{"formula": "half-Heusler MgCuSb", "sg": "F-43m", "xc": "DFT-r2SCAN", "lowest Γ-point phonon frequency excluding acoustic modes (imaginary reported as negative) [cm⁻¹]": 165.9}
{"formula": "Pt7Pd", "sg": "Fm-3m", "xc": "GFN1-xTB (tight binding)", "lowest Γ-point phonon frequency excluding acoustic modes (imaginary reported as negative) [cm⁻¹]": 81.07}
{"formula": "NaP3O4Br2", "sg": "Amm2", "xc": "DFT-PBEsol", "lowest Γ-point phonon frequency excluding acoustic modes (imaginary reported as negative) [cm⁻¹]": -359.8, "⟨ε∞⟩": 7.544, "static refractive index n(0) averaged over directions": 2.747}
{"formula": "BaSr2Cu4", "sg": "Immm", "xc": "PET-OMat-S (machine-learned potential)", "lowest Γ-point phonon frequency excluding acoustic modes (imaginary reported as negative) [cm⁻¹]": 58.47}
{"formula": "GaSbO4", "sg": "P1", "xc": "PET-MAD-S 1.6+D3(BJ) (machine-learned potential)", "lowest Γ-point phonon frequency excluding acoustic modes (imaginary reported as negative) [cm⁻¹]": 61.19}
{"formula": "Hf4GaSe8", "sg": "F-43m", "xc": "DFT-PBEsol", "lowest Γ-point phonon frequency excluding acoustic modes (imaginary reported as negative) [cm⁻¹]": 59.91}
{"formula": "MgAuSb", "sg": "F-43m", "xc": "DFT (LDA)", "lowest Γ-point phonon frequency excluding acoustic modes (imaginary reported as negative) [cm⁻¹]": 128.9}
{"formula": "MgNi2Al", "sg": "P63/mmc", "xc": "DFT-HSE06", "lowest Γ-point phonon frequency excluding acoustic modes (imaginary reported as negative) [cm⁻¹]": 100.5}
{"formula": "Ta4RuCo4Ni", "sg": "P4/mmm", "xc": "PET-OMat-S (machine-learned potential)", "lowest Γ-point phonon frequency excluding acoustic modes (imaginary reported as negative) [cm⁻¹]": 52.87}
{"formula": "Co2TaN3", "sg": "C2/m", "xc": "DFT-PBEsol", "lowest Γ-point phonon frequency excluding acoustic modes (imaginary reported as negative) [cm⁻¹]": -71.09}
{"formula": "RuRhNiCo", "sg": "Cmm2", "xc": "PET-OMat-S (machine-learned potential)", "lowest Γ-point phonon frequency excluding acoustic modes (imaginary reported as negative) [cm⁻¹]": -162.4}
{"formula": "V5Pb", "sg": "Cmmm", "xc": "DFT-HSE06", "lowest Γ-point phonon frequency excluding acoustic modes (imaginary reported as negative) [cm⁻¹]": 125.2}